According to DFT-r2SCAN, an O atom (bonded to 2 In and 1 Ga; 2.81 Å from the defect) at interstitial H (charge -1; as H on metal; nearest metals In at 1.8 Å, Zn at 2.7 Å, Zn at 2.7 Å, Ga at 2.9 Å and Ga at 3.3 Å) in a-InGaZnO₄ (low density, 5.24 g/cc) (remark: such values missed their lab check; a learned potential made the glass; usually not the lowest form at this charge) has a NQCC C_Q for ¹⁷O of 5.55 MHz and an asymmetry parameter of the nuclear quadrupole interaction of 0.88.